| crystal | space group | system | theory | remark | result |
|---|---|---|---|---|---|
| AuCsTe | Pmma, #51 | (011) surface, Te-terminated, with Cs beneath | r2SCAN+rVV10 | - | surface energy σ 0.3 J m⁻² |
| sapphire (Al2O3) | - | Ga–N complex (Ga_{Al}–N_{O}) | DFT (r2SCAN) | Ga_Al–N_O(+4) may not be converged; N_O(+4) may not be converged | pairing energy ((Ga_{Al}-N_{O})•••• formed from Ga_{Al}× + N_{O}••••, positive = bound) 0.22 eV |
| zinc-blende InP | F-43m | Mo on In's site | r2SCAN+rVV10 with HSE06 band edges | - | E_ZPL (hole capture, initial charge 0) 1.03 eV; Franck–Condon shift for hole capture at charge 0 0.10 eV; Eem (radiative h⁺ capture, initial charge 0) 0.93 eV; full width at half maximum of the emission band at 300 K for hole capture at charge 0 0.17 eV |
| wolframite NbInO4 | - | neutral In monovacancy (V_{In}), at the In-rich extreme | DFT (r2SCAN) | - | formation energy 8.9 eV |